magnesium aluminum niobium oxide Mg4AlNbO8 (#216); r²SCAN (remark: without LO-TO splitting); highest optical phonon frequency at Γ 850 cm-1
InF (indium monofluoride) (#139); rVV10 (remark: without LO-TO splitting); highest optical phonon frequency at Γ 266 cm-1
ordered MoS1.5Se0.5 (#6); rVV10 (remark: without LO-TO splitting); highest optical phonon frequency at Γ 427 cm-1
intermetallic PtAu3 (#12), (001) biaxial strain, ε = +1.2%; GGA-PBEsol (remark: without LO-TO splitting); highest optical phonon frequency at Γ 164 cm-1